Simulation summary

[LDA] MgCd2Zn3O6 [No. 156], Ga_{Cd} center (site 2 of 2), substitution level 1/6: lattice constant a = 3.293 Å, lattice constant c = 16.07 Å, mean distance from the doped site to its 4 nearest neighbours = 1.853 Å, change in volume per atom = -1.406 %
[r2SCAN] BiSbSeTe2, 2D sheet: lattice constant a = 4.261 Å, lattice constant b = 7.408 Å, mean distance to the nearest neighbour = 2.962 Å, height between the outermost atoms = 7.166 Å, mean distance from Se to its 6 nearest neighbours = 3.077 Å
[PBEsol] NaAuTe [No. 194], Sb_{Te} center, substitution level 1/8: lattice constant a = 4.606 Å, lattice constant c = 8.552 Å, mean distance from the doped site to its 3 nearest neighbours = 2.608 Å, change in volume per atom = 0.732 %
[r2SCAN] ordered Mg0.375Zn0.625O [No. 44]: lattice constant a = 6.526 Å, lattice constant b = 7.787 Å, lattice constant c = 7.788 Å